Calculated properties

Calculations on Pt$_{2}$AuGa$_{4}$Al$_{2}$ (P$\bar{3}$m1) with r²SCAN yield a formation energy of -0.6 eV/atom.